DFT results

With MACE-MPA-0 (machine-learned potential), we obtain for Mn(Li) in Al2PdLi (Fm-3m) (site fraction 1/8) a substitution energy of 0.29 eV.

Calculations on Sb(Se) (site 1 of 3) in Zn6S2Se3Te (P3m1) (site fraction 1/9) with MACE-MPA-0+D3(BJ) (machine-learned potential) yield a substitution energy of 2.19 eV.

With PET-OMAD-S (machine-learned potential), we obtain for Ga(In) (next to 10 Au and 2 Ni) in In3AgAu7Ni5 (Amm2) (site fraction 1/6) a substitution energy of -0.06 eV.

With optB88-vdW, we obtain for Hf(La) in AgLaO2 (R-3m) (site fraction 1/7) (remark: doubtful: it includes the strain energy of another functional's geometry) a substitution energy of 0.70 eV.

Calculations on Te(Se) (site 2 of 2) in KSbSe2 (P2/c) (site fraction 1/16) with LDA (remark: doubtful: it includes the strain energy of another functional's geometry) yield a substitution energy of 0.46 eV.

Calculations on P substituting for B in Mo5B2Si (Fmmm) (1 in 8) with PBEsol yield a substitution energy of 0.34 eV.

Calculations on Mn(Cu) in CuAl2 (P-3m1) (site fraction 1/9) with PET-OMat-S (machine-learned potential) yield a substitution energy of 0.17 eV.

With PBEsol, we obtain for O(N) in calcium diazenide (I4/mmm) (site fraction 1/16) a substitution energy of -1.43 eV.

With PET-OMat-S (machine-learned potential), we obtain for P(C) in 3C-silicon carbide (site fraction 1/27) a substitution energy of 1.43 eV.

With r2SCAN, we obtain for Zr(Sc) in BiScO3 (R3c) (site fraction 1/6) a substitution energy of 1.51 eV.

With PET-OMat-S (machine-learned potential), we obtain for P(S) (next to 2 Sn and 1 Ti) in Sn3TiS8 (R-3m) (site fraction 1/16) a substitution energy of 1.93 eV.

With PBE, we obtain for Te substituting for P in MoP (P3m1) (1 in 18) a substitution energy of 3.08 eV.

Calculations on Ge(B) in BAl3As4 (Amm2) (site fraction 1/4) with PBE (remark: doubtful: it includes the strain energy of another functional's geometry) yield a substitution energy of -1.08 eV.

Calculations on Cd(Y) in YGa3N4 (P-43m) (site fraction 1/4) with PBEsol yield a substitution energy of 4.68 eV.

With PW91, we obtain for Sn(In) (site 1 of 5) in AlIn5N6 (P3m1) (site fraction 1/15) (remark: doubtful: it includes the strain energy of another functional's geometry) a substitution energy of 0.15 eV.

With MACE-MPA-0 (machine-learned potential), we obtain for Si(Ga) in ordered Al1.5Ga0.5O3 (R3) (site fraction 1/4) a substitution energy of -0.77 eV.